DFT-PBEsol run on triclinic Ag4Cu5 intermetallic (P-1), (001) surface plane, 17.5 Å film finished: average DOS within approximately ±0.2 eV of the Fermi level = 0.300 states/eV per atom
hybrid DFT (HSE06) run on monoclinic Co5Pt2 intermetallic (C2/m), (001) surface plane, 11.4 Å film finished: average DOS within approximately ±0.2 eV of the Fermi level = 0.284 states/eV per atom, spin polarisation near the Fermi level = -26.71 %, largest atomic spin magnetic moment = 2.387 μ_B
HISS run on CaLaPt4In2 (P-6m2), (11-20) surface, 6.9 Å film (remark: doubtful) finished: average DOS within approximately ±0.2 eV of the Fermi level = 0.272 states/eV per atom
rev-vdW-DF2 run on Ag4In5 intermetallic, slab model of the (100) surface, about 10 Å thick (remark: doubtful) finished: average DOS within approximately ±0.2 eV of the Fermi level = 0.391 states/eV per atom
hybrid DFT (HSE06) run on Hf5CuZn4 (P4/mmm) finished: average DOS within approximately ±0.2 eV of the Fermi level = 0.515 states/eV per atom
hybrid DFT (HSE06) run on tetragonal titanium vanadium carbide (Ti2VC3) (I4/mmm) finished: average DOS within approximately ±0.2 eV of the Fermi level = 0.260 states/eV per atom
hybrid DFT (HSE06) run on cubic ZrCd3 intermetallic (Pm-3m) finished: average DOS within approximately ±0.2 eV of the Fermi level = 0.675 states/eV per atom, Fermi-surface average of vF = 4.714 10⁵ m/s
HSE12 run on rhombohedral Mn2Bi3 intermetallic (R-3c), (0001) surface plane, 8.7 Å film finished: average DOS within approximately ±0.2 eV of the Fermi level = 0.421 states/eV per atom, spin polarisation near the Fermi level = -2.11 %, largest atomic spin magnetic moment = 4.662 μ_B
mBEEF run on tetragonal BaZn2AsSb (P4/nmm), (100) surface plane, 7.3 Å film finished: average DOS within approximately ±0.2 eV of the Fermi level = 0.381 states/eV per atom
hybrid DFT (HSE06) run on monoclinic Ta4Mo3 intermetallic (C2/m), (100) surface plane, 10.1 Å film finished: average DOS within approximately ±0.2 eV of the Fermi level = 0.504 states/eV per atom
GAM run on monoclinic Pt2NiCu3 intermetallic (C2/m) finished: average DOS within approximately ±0.2 eV of the Fermi level = 0.560 states/eV per atom
hybrid DFT (HSE06) run on rhombohedral barium nickel silicide (BaNi2Si) (R-3m), (11-20) surface plane, 12.0 Å film finished: average DOS within approximately ±0.2 eV of the Fermi level = 0.469 states/eV per atom